## AuAl2 (space group Fm-3m), Zr on Au's site
DFT (r2SCAN) results
Bader charge of Zr: 0.43 e
magnetic moment of Zr: 0 μB
relaxation volume: 8.6 Å³
shortest Zr-Al distance: 2.67 Å

## zinc- and zirconium-codoped wurtzite GaN, with 8.33% and 8.33% of cation sites occupied, respectively, (0001) film at 0% biaxial strain, one quasi-random Ga40Zn4Zr4N48 cell, uniform polarization reversal through the layered hexagonal structure
r2SCAN+rVV10 results
mean travel of the anions relative to the cations: 1.241 Å
effective charge of an anion over its travel: -2.98 e

## Si0.5Ge0.5(100), with OH on each dimer's Si and H on its Ge, on alternate sides of the row, F atom (bonded to Si of the surface; F-surface Si 1.65 Å) of reacted SF6 (split into F4S (with no bond to the surface) and 2 × F (on Si)), coverage 0.82 per nm²
HSE06 ΔSCF on r2SCAN+rVV10 geometries results
remark: not checked against measurements; one random arrangement of the alloy; other products may be lower
core-level F 1s binding-energy shift (relative to F bonded to S in gaseous SF6): -4.79 eV

## ferroelectric Pca2_1 Hf0.5Zr0.5O2(001) film sandwiched between W(110) electrodes under short-circuit conditions, 8 cation planes thick, ordered alloy, bcc W strained to fit the film, abrupt single-domain model, polarization counted from cubic fluorite, with Ru in place of the metal of the electrode's first plane at its top interface, polarized toward the top interface, planes counted from the interface that the polarization points away from
r2SCAN+rVV10 results
remark: not checked against measurements; an electrode reconstructed
out-of-plane polar cation-anion offset in cation plane 2: 0.31 Å
out-of-plane polar cation-anion offset in cation plane 3: 0.32 Å
out-of-plane polar cation-anion offset in cation plane 4: 0.33 Å
out-of-plane polar cation-anion offset in cation plane 5: 0.33 Å
out-of-plane polar cation-anion offset in cation plane 6: 0.34 Å
out-of-plane polar cation-anion offset in cation plane 7: 0.35 Å

## α-Al2O3 (space group R-3c), Be on Al's site, net spin 2 μB at charge +1 and 1 μB at charge 0
hybrid DFT (HSE06) results
mass-weighted displacement ΔQ between the charge states (+1/0): 1.49 amu^½ Å
largest displacement of an atom between the charge states (+1/0): 0.14 Å

## adsorbate-free Mo(110), surface Mo atom (bonded to H and 10 Mo, and to Si of the adsorbate; level with the adsorbate-free surface's top heavy atom; one of 2 alike) beside reacted SiH2(NHtBu)2 (split into C8H21N2Si (on Mo) and H (on Mo)), coverage 0.65 per nm²
r2SCAN ΔSCF on r2SCAN+rVV10 geometries results
remark: its lab check passed, but had no case like this; other products may be lower
core-level Mo 3d5/2 binding energy (from the Fermi level, calibrated to one measured line): 227.52 eV
core-level Mo 3d5/2 binding-energy shift (relative to the substrate's own line): -0.38 eV
initial-state part of the Mo 3d5/2 shift (relative to the substrate's own line): -0.33 eV
final-state (screening) part of the Mo 3d5/2 shift (relative to the substrate's own line): -0.05 eV

## S-site-doped 2H-MoS2 (P63/mmc) with an atomic ratio Br/(S + Br) of 1.56% (5.8×10²⁰ cm⁻³), bulk layered crystal, periodic array of neutral dopants, at the undoped r2SCAN+rVV10 lattice, site symmetry m, no spin-orbit coupling
LAK on r2SCAN+rVV10 geometries results
remark: not checked against measurements; another form is close in energy, and other methods may prefer it
magnetic moment per dopant: 1 μB
magnetic moment on Br: 0.07 μB
magnetic moment on Br's neighbors: 0.95 μB

## Pca2_1 Hf0.5Zr0.5O2 (100) slab in vacuum (6 cation layers), polar axis c, Hf and Zr in alternate planes, 1×2 cell, bare, doped with 2 Sc for Hf and 1 O vacancy per 51 Å² cell, dopants in the outermost cation layer at the face with the lower vacuum level before doping
r2SCAN on r2SCAN+rVV10 geometries results
remark: not checked against measurements
solution energy (taking up bixbyite Sc2O3 and giving off monoclinic HfO2): -0.011 eV per Sc
change on doping in the vacuum-level step (face with the higher vacuum level before doping minus face with the lower vacuum level before doping): 0.43 eV

## CsCl-type RuAl Σ3 (111)[1-10] symmetric tilt boundary with Mg replacing Al, 6.49 solute atoms per nm²
PBEsol + Landauer transport results
remark: the same calculation in r2SCAN missed its lab check on pure metals' clean boundaries; may not be converged
specific resistance added to the clean boundary's: -0.42 fΩ m²
specific resistance: 1.08 fΩ m²
mean electron reflection probability: 60.0 %
Landauer conductance per area: 0.5549 ×10¹⁵ S/m²

## the aqueous oxidation of the Si-Si bond of SiH3-SiH3 (a cluster model of silicon) by H2O2, 4 further explicit waters, etchant at 1 mol/L, multistep oxidation
LC-ωPBE-D3(BJ)/SMD//B3LYP-D4 results
remark: this method missed its lab check
Gibbs energy of the reactant complex relative to the separated reactants (25 °C): 29.2 kJ/mol
Gibbs energy of the intermediate relative to the separated reactants (with the bond whole, 25 °C): 97.3 kJ/mol
Gibbs energy of the second transition state relative to the separated reactants (Si-O forms, Si-Si breaks, O-O breaks and H transfer, 25 °C): 145.2 kJ/mol
Gibbs energy of the product complex relative to the separated reactants (25 °C): -470.5 kJ/mol

## a-In–Ga–Zn–O with cation ratio In:Ga:Zn = 1:1:2, H atom (neighbours Zn at 1.61 Å (which has 3 O); nearest O at 2.55 and 2.81 Å; H at 1.59 Å) at two interstitial H from a split H2 (charge 0; as one H on metal and a hydroxyl; the metals nearest to either H are Zn at 1.6 Å, Zn at 2.5 Å, In at 2.6 Å, In at 2.6 Å and In at 2.8 Å)
HSE06 on r2SCAN geometries results
remark: such values missed their lab check, which had only other elements; a learned potential made the glass
quadrupole coupling C_Q of ²H: 0.052 MHz
field-gradient asymmetry η: 0.27

## zirconium nitride (ZrN) (space group Fm-3m, #225), substitutional Cr on the Zr site at the coherent (111) twin boundary with the mirror plane on the cation layer
PBEsol on r2SCAN geometries results
remark: not checked against measurements
segregation energy (on the site nearest the fault plane, negative if bound): 0.369 eV
segregation energy (on the lowest site near the fault, negative if bound): -0.021 eV

## cubic indium oxide, N_O–W_In center, charge +2, C1 symmetry
PBEsol at r2SCAN's lattice results
bond length N-W (at the defect): 1.811 Å

## HfH(NH2)Cl2 adsorbed on the Hf/N termination of HfN(100)
rev-vdW-DF2 results
shortest bond from adsorbate Hf to surface N: 2.08 Å
shortest bond from adsorbate Hf to surface Hf: 3.11 Å
shortest bond from adsorbate Cl to surface Hf: 2.65 Å
shortest bond from adsorbate H to surface Hf: 2.05 Å
shortest bond from adsorbate N to surface Hf: 2.31 Å
longest Hf-Cl bond length within the adsorbate: 2.53 Å

## aqueous cleavage of the Si-O bond of Si(CH3)2-O in the ring Si(CH3)2O(SiH2O)3 (a cluster model of a low-k organosilicate) by F⁻, 3 further explicit waters, etchant at 1 mol/L, associative path
ωB97M-V/SMD//B3LYP-D4 results
remark: this method missed its lab check
gas-phase electronic part of the Gibbs energy barrier at 25 °C: -75.7 kJ/mol
continuum solvation part of the Gibbs energy barrier at 25 °C: 77.9 kJ/mol
zero-point part of the Gibbs energy barrier at 25 °C: 13.4 kJ/mol
thermal enthalpy part of the Gibbs energy barrier at 25 °C: -4.3 kJ/mol
entropic (-TΔS) part of the Gibbs energy barrier at 25 °C: 67.1 kJ/mol

## ordered AlSb0.5As0.5 (space group P-4m2, #115), Nb_Al, an ordered alloy
r2SCAN+rVV10 with HSE06 band edges results
zero phonon line (electron capture at charge +1): 0.90 eV
relaxation energy (electron capture at charge +1): 0.11 eV
mean phonon energy (electron capture at charge +1): 33 meV
lower bound on the Huang Rhys factor (electron capture at charge +1): 3.4
classical barrier to nonradiative capture (electron capture at charge +1): 1.37 eV
emission width at 300 K (electron capture at charge +1): 0.19 eV

## the reaction N2H4* → NH2NH* + H* on Ir(111) precovered with 1.9 acac per nm², 1.61 nm² cell, acac: acetylacetonate
RPBE//rev-vdW-DF2 results
activation barrier from the adsorbed reactant: 1.01 eV
reverse activation barrier from the separately adsorbed products: 0.76 eV

## reaction in water of the H2PO4⁻ anion with the silicon nitride model compound Si(NHSiH3)(OH)2-NHSiH3 to break the Si–N bond, 3 further explicit waters, etchant at 1 mol/L, an alternative to the lowest path found, associative path
r2SCAN-D4/SMD//B3LYP-D4 results
remark: this method missed its lab check; ωB97M-V's Si-N barriers are far below those from measured etch rates
Gibbs energy barrier at 25 °C (largest rise from the reactants or any minimum reached first): 51.4 kJ/mol

## zinc blende silicon carbide, Pt_Si, net spin 0 μB at charge +2 and 1 μB at charge +1
DFT (r2SCAN) results
remark: the same atoms are lower as another defect; the carrier changes its orbital on the way; from an extrapolated curve; such barriers missed their lab check, and real ones can be far lower
classical capture barrier from the configuration-coordinate curves (electron capture at charge +2): 0.92 eV

## O_i near the a-Al2O3/a-In3GaZn2O8 interface, 2.4 Å into the amorphous In3GaZn2O8 from interface 1, bonded to 2 Ga + 1 O at charge +2, bonded to 2 Ga + 1 Zn at charge -2, Fermi level at the VBM of amorphous In3GaZn2O8, against O2 molecules
HISS results
remark: one site in one model; not converged with the cell's size; not checked against measurements
formation energy (charge +2): -1.08 eV

## InGaZnO4 (space group P2/m), interstitial N, Ga and Zn ordered in rows, charge 0, spin 1/2, about Cs symmetry, nucleus: N with 1 O at 1.34 Å, 1 Ga at 1.91 Å and 1 In at 2.18 Å, part of the defect and with the most spin
r2SCAN on HSE06 geometries results
quadrupole coupling eQVzz/h of ¹⁴N: -5.10 MHz
net spin on the atom (in its Voronoi cell): 0.739 electrons

## zinc-blende AlAs (space group F-43m), Te on As's site next to a vacancy of As, in its lowest form at each charge
DD-r2SCAN results
remark: not checked against measurements
lowest principal value of the elastic dipole (positive if it expands the crystal) (charge 0): -11.5 eV
middle principal value of the elastic dipole (positive if it expands the crystal) (charge 0): -9.2 eV
highest principal value of the elastic dipole (positive if it expands the crystal) (charge 0): 3.3 eV

## transition state for the gas-phase ligand-exchange reaction BBr3 + BCl3 → BBr2Cl + BBrCl2, singlet path, step 1 of 2
ωB97X-D3(BJ) results
magnitude of the imaginary frequency: 244 cm-1
total Hirshfeld charge on the first reactant's atoms: -0.03 e

## α-quartz SiO2(10-10) with 7.6 vicinal silanols per nm², etch step (*O)2SiF2 + HF(g) → (*O)SiF3 + *OH (HF breaking the Si-O back bond; once the site has reacted with 1 HF), 1.31 nm² cell
transition-state theory on RPBE//r2SCAN+rVV10 results
remark: r2SCAN+rVV10 missed its lab check on barriers
log10 of the rate of crossing the barrier in s⁻¹ (from the gas at 1 Torr, per free site, 250 °C): -9.6
log10 of the rate of crossing the barrier in s⁻¹ (from the gas at 1 Torr, per free site, 600 °C): -4.8
log10 of the rate constant of crossing the barrier in s⁻¹ (from the adsorbed state, 25 °C): -15.4
log10 of the rate constant of crossing the barrier in s⁻¹ (from the adsorbed state, 250 °C): -3.5
log10 of the rate constant of crossing the barrier in s⁻¹ (from the adsorbed state, 600 °C): 2.9